DFT results

* amorphous SiO2 with 4.1 OH per nm², ZrCl4 adsorbed, 1.45 nm² cell, gas at 10 Pa: transition-state theory on HSE06-D3(BJ)//r2SCAN+rVV10 (remark: not checked against measurements; one patch of a glass that a learned potential made; the slab has a lower form) log10 of the equilibrium site occupancy (fraction of sites) by the intact molecule at 250 °C, neglecting reactions -1.3